Crystal & Case & Method & Remark & Result \\
\hline
amorphous 3:1:1 indium-gallium-zinc oxide & O atom (bonded to 2 In, 1 Ga and 1 Zn at 1.94 to 2.21 Å), melt-quench model no. 2, without defects & DFT (r2SCAN) & such values missed their lab check; a learned potential made the glass & ¹⁷O quadrupole coupling constant (C_Q) 1.66 MHz; η (EFG) 0.88 \\
In₂O₃ with an amorphous structure & O atom (of a hydroxyl; neighbours In at 2.23 Å (which has 6 O), In at 2.28 Å (6 O), In at 2.38 Å (6 O), In at 2.58 Å (6 O); H at 0.970 Å; 0.97 Å from the defect) at interstitial H (charge +1; as a hydroxyl; nearest metals In at 2.5 Å, In at 2.5 Å, In at 2.6 Å, In at 2.7 Å and In at 2.8 Å) & DFT (r2SCAN) & such values missed their lab check; a learned potential made the glass & ¹⁷O quadrupole coupling constant (C_Q) -4.82 MHz; η (EFG) 0.09 \\
amorphous 2:2:1 indium-gallium-zinc oxide & O atom (bonded to 3 In and 1 Zn; 3.82 Å from the defect) at interstitial H (charge -1; as a hydroxyl; nearest metals Ga at 2.4 Å, Zn at 2.6 Å, Zn at 2.6 Å, In at 2.8 Å and Ga at 2.9 Å) & LAK on r2SCAN geometries & such values missed their lab check; a learned potential made the glass; it may ionize in a larger cell; metals trap two of the electrons, and in HSE06 such forms are almost never as stable as charge +1 & ¹⁷O quadrupole coupling constant (C_Q) 2.57 MHz \\
InGaZnO₄ with an amorphous structure & O atom (bonded to 1 In, 2 Ga and 1 Zn; 3.46 Å from the defect) at interstitial H (charge +1; as a hydroxyl; nearest metals Ga at 2.6 Å, In at 2.6 Å, Zn at 2.6 Å, Zn at 2.9 Å and Ga at 3.2 Å) & LAK on r2SCAN geometries & such values missed their lab check; a learned potential made the glass; includes a lasting rearrangement of the glass; the sign means little, as η is near 1 & ¹⁷O quadrupole coupling constant (C_Q) -2.91 MHz \\